First-principles data

When a nearest-neighbor Ca_Al–H_i pair in α-alumina (space group R-3c, #167) (charge 0, C1 symmetry, local vibrational mode: the highest of 2, mainly a stretch of O-H) is calculated with r2SCAN, the wave number within the harmonic approximation is 3413 1/cm, the harmonic wavenumber with deuterium substituted for the hydrogen atom of the defect is 2481 1/cm and the harmonic vibrational frequency with ¹⁸O substituted for ¹⁶O at an O site 0.98 Å from the defect H atom is 3403 1/cm.
When a nearest-neighbor C_O–C_O pair in low quartz (silica) (charge -1, C1 symmetry, local vibrational mode: the highest of 2, shared by the defect's C and C, in a phonon gap) is calculated with PBEsol at r2SCAN's lattice (remark: its lab check passed, but had no case like this), the wave number within the harmonic approximation is 1005 1/cm.
When a nearest-neighbor C_i–N_i pair in 4H-silicon carbide (4H polytype, charge +1, Cs symmetry, local vibrational mode: the highest of 5) is calculated with HSE06 at r2SCAN's lattice, the wave number within the harmonic approximation is 1656 1/cm.
When gaseous NbOF2⁻ (singlet, anion of: difluorooxoniobium) is calculated with ωB97X-D3(BJ), the harmonic normal-mode frequency no. 1 of 6 counted from the lowest is 106 1/cm, the harmonic normal-mode frequency no. 2 of 6 counted from the lowest is 154 1/cm, the harmonic normal-mode frequency no. 3 of 6 counted from the lowest is 246 1/cm, the harmonic normal-mode frequency no. 4 of 6 counted from the lowest is 561 1/cm, the harmonic normal-mode frequency no. 5 of 6 counted from the lowest is 619 1/cm and the harmonic normal-mode frequency no. 6 of 6 counted from the lowest is 986 1/cm.
When a nearest-neighbor Si_N–H_i pair in beta-silicon nitride (space group P63/m, #176) (charge 0, C1 but nearly Cs symmetry, local vibrational mode: the highest of 2, mainly a stretch of Si-H) is calculated with PBEsol at r2SCAN's lattice, the wave number within the harmonic approximation is 2158 1/cm.
When interstitial O next to interstitial O in monoclinic HfO2 (space group P21/c) (charge +2, C1 symmetry, local vibrational mode: the only one, mainly a stretch of O-O) is calculated with r2SCAN (remark: its lab check passed, but had no case like this), the wave number within the harmonic approximation is 890 1/cm, the harmonic frequency calculated in the 96-atom host supercell with one k-point is 893 1/cm, the harmonic mode frequency ω (¹⁸O/¹⁸O defect instead of ¹⁶O/¹⁶O) is 865 1/cm and the harmonic wavenumber after ¹⁶O → ¹⁸O isotope substitution at an O site 1.49 Å from the defect O atom is 866 1/cm.
We ran ωB97X-D3(BJ) on gaseous P(O)H (name: hydridooxophosphorus) and found that its harmonic normal-mode frequency no. 1 of 3 counted from the lowest is 1022 1/cm, its harmonic normal-mode frequency no. 2 of 3 counted from the lowest is 1272 1/cm and its harmonic normal-mode frequency no. 3 of 3 counted from the lowest is 2181 1/cm.
When gaseous SiH3 (name: silyl radical) is calculated with ωB97X-D3(BJ), the harmonic normal-mode frequency no. 1 of 6 counted from the lowest is 789 1/cm, the harmonic normal-mode frequency no. 2 of 6 counted from the lowest is 944 1/cm, the harmonic normal-mode frequency no. 3 of 6 counted from the lowest is 945 1/cm, the harmonic normal-mode frequency no. 4 of 6 counted from the lowest is 2228 1/cm, the harmonic normal-mode frequency no. 5 of 6 counted from the lowest is 2258 1/cm and the harmonic normal-mode frequency no. 6 of 6 counted from the lowest is 2258 1/cm.
When interstitial H in rutile SnO2 (space group P42/mnm) (charge +1, Cs symmetry, local vibrational mode: the 3rd highest of 3, a bend or wag of H across its bond to O) is calculated with PBEsol at r2SCAN's lattice, the wave number within the harmonic approximation is 886 1/cm.
We ran HSE06 at r2SCAN's lattice on a nearest-neighbor V_Al–H_i pair in aluminum nitride (AlN) (charge -2, Cs symmetry, local vibrational mode: the 3rd highest of 3, a bend or wag of H across its bond to N) and found that its wave number within the harmonic approximation is 998 1/cm.
We ran PBEsol on a nearest-neighbor Si_Ge–H_i pair in germanium (Ge) (at the measured lattice, charge +1, C3v symmetry, local vibrational mode: the highest of 4, an asymmetric Si-H-Ge stretch) (remark: rough, as the stretch pulls hard on its neighbours) and found that its harmonic frequency calculated in the 64-atom host supercell with one k-point is 1875 1/cm.
When the band of the bend of SiH bonded to three Si (4 modes per cell) at the reacting site before the step GeH3* → GeH* + H2(g) (at two bonded surface atoms (Si-GeH3 and Si-H)) on otherwise H-terminated Si(110) (supercell cross-section 1.3 nm²) is calculated with PBEsol, the ω_harm (intensity-weighted mean) is 593 1/cm.
When a nearest-neighbor Si_Ga–H_i pair in gallium nitride (GaN) (charge 0, Cs symmetry, local vibrational mode: the highest of 11, mainly a stretch of Si-H) is calculated with PBEsol at r2SCAN's lattice, the wave number within the harmonic approximation is 1701 1/cm.
We ran r2SCAN on a nearest-neighbor P_In–Si_In pair in indium phosphide (InP) (charge +1, Cs symmetry, local vibrational mode: the 10th highest of 10 found about its light atoms, in a phonon gap) (remark: its lab check passed, but had no case like this; the defect has a further local mode, which wasn't calculated; further local modes may be missing) and found that its wave number within the harmonic approximation is 184 1/cm.
We ran RPBE at r2SCAN's lattice on a nearest-neighbor H_i–O_i pair in IGZO (InGaZnO4) (space group P2/m, #10) (Ga and Zn ordered in rows, charge +1, C1 symmetry, local vibrational mode: the 2nd highest of 4, a bend or wag of H across its bond to O) and found that its wave number within the harmonic approximation is 1050 1/cm.
When a nearest-neighbor F_O–H_i pair in anatase (titanium dioxide) (charge +2, C1 but nearly Cs symmetry, local vibrational mode: the highest of 2, mainly a stretch of O-H) is calculated with PBEsol at r2SCAN's lattice (remark: the defect's name may not fit its relaxed structure), the wave number within the harmonic approximation is 3413 1/cm.
We ran rev-vdW-DF2 on the band of the up-and-down vibration of H bonded to three Ru (one mode per cell) at the reacting site before the step F* + H* → HF (earlier: HF dissociates at a bond to H) on Ru(0001) with no preadsorbed species (supercell cross-section 1.0 nm²) (remark: such values missed their lab check in r2SCAN+rVV10) and found that its wave number (harmonic) is 1103 1/cm.
We ran HSE06 on a nearest-neighbor V_N–H_i pair in h-boron nitride (space group P63/mmc, #194) (at the measured lattice, charge 0, Cs symmetry, local vibrational mode: the only one, mainly a stretch of B-H) and found that its wave number within the harmonic approximation is 2701 1/cm.
We ran ωB97X-D3(BJ) on gaseous IrCl(CO)⁺ (doublet, cation of: carbonylchloroiridium) and found that its harmonic normal-mode frequency no. 1 of 6 counted from the lowest is 111 1/cm, its harmonic normal-mode frequency no. 2 of 6 counted from the lowest is 427 1/cm, its harmonic normal-mode frequency no. 3 of 6 counted from the lowest is 458 1/cm, its harmonic normal-mode frequency no. 4 of 6 counted from the lowest is 484 1/cm, its harmonic normal-mode frequency no. 5 of 6 counted from the lowest is 530 1/cm and its harmonic normal-mode frequency no. 6 of 6 counted from the lowest is 2277 1/cm.
When a nearest-neighbor Ta_Hf–H_i pair in HZO (HfZrO4) (space group Pc, #7) (polar orthorhombic phase, Hf and Zr in alternate (001) planes, charge 0, C1 symmetry, local vibrational mode: the highest of 3, mainly a stretch of Ta-H) is calculated with RPBE at r2SCAN's lattice, the wave number within the harmonic approximation is 1732 1/cm.
When a N_i center in monoclinic zirconia (space group P21/c, #14) (charge +3, C1 symmetry, local vibrational mode: the 2nd highest of 3, mainly a stretch of O-N) is calculated with r2SCAN (remark: its lab check passed, but had no case like this), the wave number within the harmonic approximation is 1207 1/cm, the harmonic wavenumber after ¹⁴N → ¹⁵N isotopic substitution at the defect N atom is 1181 1/cm and the harmonic vibrational frequency with ¹⁸O substituted for ¹⁶O at an O site 1.28 Å from the defect N atom is 1185 1/cm.
We ran ωB97X-D3(BJ) on gaseous AsH2I⁺ (doublet, cation of: iodoarsine) (remark: the ion may have a lower form) and found that its harmonic normal-mode frequency no. 1 of 6 counted from the lowest is 303 1/cm, its harmonic normal-mode frequency no. 2 of 6 counted from the lowest is 512 1/cm, its harmonic normal-mode frequency no. 3 of 6 counted from the lowest is 608 1/cm, its harmonic normal-mode frequency no. 4 of 6 counted from the lowest is 937 1/cm, its harmonic normal-mode frequency no. 5 of 6 counted from the lowest is 2307 1/cm and its harmonic normal-mode frequency no. 6 of 6 counted from the lowest is 2347 1/cm.
We ran rev-vdW-DF2 on the band of the antisymmetric Ti-N stretch of NH bonded to three Ti (mixed with the skeletal bend at NH bonded to three Ti; 6 modes per cell) on TiN(111), with a full layer of NH in the places of the next N (supercell cross-section 0.9 nm²) (remark: such values missed their lab check in r2SCAN+rVV10; an idealized termination; less sure, as it couples to atoms that were held) and found that its ω_harm (intensity-weighted mean) is 391 1/cm.
When gaseous TaH2⁻ (triplet, anion of: tantalum dihydride) is calculated with ωB97X-D3(BJ) (remark: a ground state's spin is unsure), the harmonic normal-mode frequency no. 1 of 3 counted from the lowest is 467 1/cm, the harmonic normal-mode frequency no. 2 of 3 counted from the lowest is 1490 1/cm and the harmonic normal-mode frequency no. 3 of 3 counted from the lowest is 1595 1/cm.